crystal	symmetry	method	lowest optical phonon at the zone centre (negative if imaginary) [cm⁻¹]
InZnAsSe	R3m	r2SCAN meta-GGA	48.23
Hg2Be4S3Se3	P3m1	SOGGA	24.59
Al3NiPtPdZr3	P-6	DFT (PBEsol)	118.2
Fe2CaSiP	I4mm	HSE06 hybrid DFT	203.4